DFT results

## otherwise H-covered Si(110), band of the Si-H stretch of SiH2 bonded to Cl and Ge (2 modes per cell) at the reacting site before the step SiH2Cl* → SiH* + HCl(g) (at two bonded surface atoms (Ge-SiH2Cl and Ge-H)), 1.3 nm² cell
rev-vdW-DF2 results
remark: not checked against measurements
infrared intensity (per cell, field normal to the surface): 4.7 km/mol

## SiO$_{2}$(101) surface (α-cristobalite) bearing 4.9 OH/nm² as single silanols, reaction O-WF5* + GeH4 → O-WHF4* + GeH3F (ligand swap with a co-reactant; following O-H* + WF6 → O-WF5* + HF; the grafted W is bonded to one O of the surface), periodic surface cell, 1.63 nm²
transition-state theory on r²SCAN+rVV10 results
remark: not checked against measurements; the products lie above the transition state
log10 of the rate constant of crossing the barrier in s⁻¹ (from the adsorbed state, 300 °C): -1.1
log10 of the rate constant of crossing the barrier in s⁻¹ (from the adsorbed state, 400 °C): 0.7

## pristine (0001) facet of α-phase Al$_{2}$O$_{3}$, surface Al atom (bonded to 3 O, and to O of the adsorbate; 0.3 Å above the adsorbate-free surface's top heavy atom) beside intact adsorbed acetic acid, surface coverage 0.73 nm⁻²
r²SCAN ΔSCF on r²SCAN+rVV10 geometries results
remark: at best metastable, as a reacted form is lower
core-level Al 2p3/2 binding-energy shift (relative to the substrate's own line): -0.16 eV
initial-state part of the Al 2p3/2 shift (relative to the substrate's own line): -0.61 eV
final-state (screening) part of the Al 2p3/2 shift (relative to the substrate's own line): 0.45 eV

## conversion of MoH$_{2}$* and H* into MoH* and H$_{2}$* over the silicon-terminated (10$\bar{1}$1) facet of hexagonal MoSi$_{2}$
optB88-vdW//rev-vdW-DF2 results
remark: this method puts whole depositions too far uphill; the surface itself rearranges; an adsorbed atom has sunk below the surface
reaction energy (each species adsorbed separately): 0.73 eV

## AlCl adsorbed on the Rh (111) facet
rev-vdW-DF2 results
shortest bond from adsorbate Al to surface Rh: 2.46 Å
Al-Cl bond length within the adsorbate: 2.10 Å

## clean Ru(0001) surface, reaction thiophene → C4H4S* (with its ring open), simulation cell cross-section 1.01 nm²
rev-vdW-DF2//r²SCAN+rVV10 results
remark: r2SCAN+rVV10 missed its lab check on barriers
activation barrier (from the adsorbed state): 0.21 eV
transition-state energy (relative to the separated reactants): -2.42 eV

## neutral Mg atom interacting with a neutral Mo atom in vacuum, lowest-lying state found, classical elastic scattering, repulsive part of the interaction, vs. relative kinetic energy
scalar-relativistic LDA results
remark: not checked against measurements
momentum-transfer cross section (at 100 eV): 3.62 Å²
momentum-transfer cross section (at 300 eV): 2.06 Å²
momentum-transfer cross section (at 1000 eV): 1.00 Å²
momentum-transfer cross section (at 3000 eV): 0.473 Å²

## ZnInGaO$_{4}$ (IGZO) [R3m, #160], substitutional Fe impurity at the Ga site, ordered host, defect charge +1, spin moment 4 μ$_{B}$ per defect, carrier scattering of phonons omitted, defect density 1E20/cm³, direction-averaged
PBEsol (partly with r²SCAN force constants) + T-matrix and Boltzmann transport results
remark: the same calculation in r2SCAN missed its lab check on dopants that give free carriers; the defect's scattering is probably a little low; leaves out scattering by the defect's spin or reorientation; the change in the bonds probably reaches beyond the atoms calculated; the real, disordered material conducts heat much less well
lattice thermal conductivity at 300 K (free paths limited by boundaries to 20 nm): 5.25 W/(m K)
lattice thermal conductivity at 300 K (free paths limited by boundaries to 100 nm): 9.34 W/(m K)
lattice thermal conductivity at 300 K (free paths limited by boundaries to 1000 nm): 15.9 W/(m K)

## clean Mo(110) surface, tricarbonyl(cycloheptatriene)molybdenum adsorbed on a full inhibitor layer of butanal (bound by butanal → C4H7O* + ½ H2; 5.9 per nm²), less one molecule per cell,, simulation cell cross-section 1.54 nm²
transition-state theory on r²SCAN+rVV10 results
remark: not checked against measurements; with estimated vibrations
Arrhenius activation energy of molecular desorption (250 °C): 0.55 eV
log10 of the prefactor of molecular desorption in s⁻¹ (250 °C): 17.9
log10 of the rate constant of molecular desorption in s⁻¹ (150 °C): 11.3
log10 of the rate constant of molecular desorption in s⁻¹ (250 °C): 12.6

## aluminum- and germanium-doped Pca2_1 Hf$_{0.5}$Zr$_{0.5}$O$_{2}$ with the two dopants on 6.25% and 3.12% of the cation sites respectively and 1.56% of the O sites vacant for charge compensation, unstressed, one Zr$_{15}$Hf$_{14}$Al$_{2}$GeO$_{63}$ special quasi-random structure, single-domain, long axis labelled 1, positive 3 along the polarization relative to the fluorite parent phase
DFT-LDA results
remark: not checked against measurements
piezoelectric constant e33: -1.34 C/m²
piezoelectric constant e31: -1.10 C/m²
piezoelectric constant e32: -1.47 C/m²
piezoelectric constant e15: -0.17 C/m²
piezoelectric constant e24: 1.03 C/m²

## bare Cu(100), ordered monolayer of the phosphonic acid C4H11O3P (R-PO(OH)2 → RPO3* + H2, R = butyl), 5.26 molecules per nm², 2 per cell
rev-vdW-DF2 results
remark: this kind of calculation missed its lab check
monolayer thickness (from the uncoated surface's top atom to the molecules', not counting H): 7.0 Å

## dissociation of adsorbed NH$_{3}$ into adsorbed NH$_{2}$ and H on Ni/Si-terminated NiSi(010) (b < a < c setting)
harmonic transition-state theory on rev-vdW-DF2 results
remark: this method missed its lab check on barriers
log10 of the forward rate constant in s⁻¹ (200 °C): 7.9
log10 of the forward rate constant in s⁻¹ (300 °C): 8.7
log10 of the forward rate constant in s⁻¹ (400 °C): 9.3
log10 of the backward rate constant in s⁻¹ (300 °C, per site at unit coverages): 5.5
log10 of the reaction probability per collision from the gas (300 °C): 0.0

## polar orthorhombic zirconium oxide, substitutional Nb impurity at the Zr site
DD-RSH-CAM results
distance from the Nb atom to its nearest neighbour, O (charge +1): 1.87 Å
displacement of the Nb atom from the lattice site (charge +1): 0.02 Å
distance from the Nb atom to its nearest neighbour, O (charge 0): 2.03 Å
displacement of the Nb atom from the lattice site (charge 0): 0.04 Å
distance from the Nb atom to its nearest neighbour, O (charge -1): 2.13 Å
displacement of the Nb atom from the lattice site (charge -1): 0.05 Å

## non-crystalline Ga-Zn oxide of metal composition Ga:Zn = 2:1, O atom (bonded to 2 Ga and 1 Zn at 1.80 to 1.99 Å), no defects, quench #2
LAK on r²SCAN geometries results
remark: such values missed their lab check; a learned potential made the glass
quadrupole coupling C_Q of ¹⁷O: 5.90 MHz

## bare W(110), inhibitor layer of pentanenitrile (bound by BuCN → C5H8N* + ½ H2), 1.48 nm² cell
RPBE//r²SCAN+rVV10 results
remark: r2SCAN+rVV10 missed its lab check on layers' densities and losses
saturation coverage (until sites run out or further molecules gain over 2.0 eV less than the first): 2.7 molecules per nm²

## aqueous-phase oxidation by Cl$_{2}$ of the Si-H bond in silicon modeled as a SiH(SiH$_{3}$)$_{2}$-H cluster, 3 additional explicit water molecules, 1 M etchant, single-step oxidation
LC-ωPBE-D3(BJ)/SMD//B3LYP-D4 results
remark: this method missed its lab check
Gibbs energy barrier at 25 °C (largest rise from the reactants or any minimum reached first): 54.2 kJ/mol
log10 of the Eyring rate per bond in s⁻¹ (25 °C, 1 mol/L of etchant): 3.3

## Cu2/Ag(111), minimum-energy configuration found, non-reacted with the surface
RPBE results
remark: the same calculation in r2SCAN+rVV10 missed its lab check
binding energy per atom against isolated adatoms (positive if bound): 0.10 eV
energy to detach one atom as an isolated adatom: 0.20 eV
energy per atom relative to the bulk metal: 0.99 eV
binding energy per atom against free atoms (positive if bound): 2.04 eV

## delta-Pd$_{2}$Al$_{3}$
RPBE + Boltzmann transport results
remark: the same calculation in r2SCAN missed its lab check
phonon-limited resistivity at 673 K (along a): 15.7 μΩ cm
phonon-limited resistivity at 673 K (along c): 21.4 μΩ cm
phonon-limited resistivity at 673 K (averaged over directions): 17.3 μΩ cm

## polar orthorhombic (Pca21) ZrO2 with Tb on 6.25% of the cation sites and compensating vacancies on 1.56% of the O sites, stress-free, one quasi-random Zr30Tb2O63 cell
r2SCAN meta-GGA results
remark: not checked against measurements
lattice constant a: 5.291 Å
lattice constant b: 5.097 Å
lattice constant c: 5.135 Å

## gaseous NbOCl3, 10 Pa in 100 Pa of N2
unimolecular rate theory on PBE0-D3(BJ) results
remark: the same calculation in ωB97M-V missed its lab check on main-group rates
log10 of an upper bound on the total one-step unimolecular decomposition rate in s⁻¹ (100 °C): -43.5
log10 of an upper bound on the total one-step unimolecular decomposition rate in s⁻¹ (200 °C): -31.0
log10 of an upper bound on the total one-step unimolecular decomposition rate in s⁻¹ (300 °C): -23.0
log10 of an upper bound on the total one-step unimolecular decomposition rate in s⁻¹ (400 °C): -17.5

## Gd-substituted wurtzite GaN (16.7% cation-site substitution), fully relaxed, single Ga$_{40}$Gd$_{8}$N$_{48}$ SQS
DFT-LDA results
remark: not checked against measurements
electromechanical coupling kt²: 4.7 %

## zinc-blende ZnSe [F$\bar{4}$3m, #216], substitutional Ta impurity at the Zn site
r²SCAN with HSE06 band edges results
remark: spin-orbit coupling matters here, and is left out; less sure for a partly filled d or f shell; an unsure finite-size correction; the host's gap may be too narrow
transition level above valence band (+3/+2): 0.48 eV
transition level below conduction band (+3/+2): 1.94 eV

## In(NMe2)3 adsorbed on hydroxylated β-Ga2O3(010), with 5.8 terminal OH and 5.8 bridging OH per nm², molecularly adsorbed at 0.73 per nm²
r²SCAN+rVV10 results
remark: at best metastable, as a reacted form is lower in r2SCAN+rVV10; a bond of the surface opens
deformation energy of the surface: 3.45 eV
deformation energy of the adsorbate: 1.78 eV
interaction energy of the deformed adsorbate and surface: -7.93 eV
nonlocal dispersion term of the adsorption energy: -0.95 eV

## fluorinated monoclinic HfO2(-111), with 18.3 F per nm², ligand transfer F* + Hhfac → hfac* + HF, which hands hfac to a top Hf atom (originally bonded to 5 F and 3 O), 1.31 nm² cell
RPBE//r²SCAN+rVV10 results
remark: not checked against measurements; the starting site has a lower form; the surface is metastable, as it has a lower form
adsorption energy before reaction (negative if bound): 0.72 eV
reaction energy (from the separated reactants to the separated products): 1.16 eV
reaction energy (from the separated reactants to the adsorbed products, before desorption): 1.29 eV